Q: What does r2SCAN meta-GGA give for Sc5Ni2Bi in I4/mcm, tetragonal?
A: The average volume per atom is 20.7 Å3/atom.

Task: estimate the r2SCAN meta-GGA result for DyUN2 in R-3m.
Answer: average volume per atom 14.7 Å3/atom